First-principles data

PBEsol ΔSCF on r2SCAN+rVV10 geometries run on (101) surface of α-cristobalite SiO2 with a single-silanol density of 4.9 nm⁻², F atom (in F4H3N2W; bonded to W; accepting an H bond from O; one of 3 alike) of the adsorbed product of the step O-WF5* + N2H4 → O-WF4(NHNH2)* + HF (earlier: WF6 binds at O-H and loses F as HF), areal coverage of 0.61 per square nanometer (remark: its lab check passed, but had no case like this; the product may have lower forms) finished: F 1s core-level binding energy (CLBE, from the surface's pre-adsorption vacuum level, aligned to one measured peak) = 690.89 eV
r2SCAN ΔSCF on r2SCAN+rVV10 geometries run on hydroxylated m-HfO2(001) at a bridging OH coverage of 7.6 nm⁻², O atom (in C5HF6O2; bonded to C; accepting 2 H bonds from O) of reacted hexafluoroacetylacetone (enol) (split into C5HF6O2 (on Hf) and H (on O)), areal coverage of 0.95 per square nanometer (remark: not checked against measurements; other products may be lower) finished: O 1s CLBE shift referenced to the O bonded to C in the free Hhfac molecule = -2.00 eV, initial-state part of the O 1s shift (relative to O bonded to C in gaseous Hhfac) = -0.76 eV, ΔEFS, final-state contribution to the O 1s BE shift relative to O bonded to C in gaseous hfacH = -1.24 eV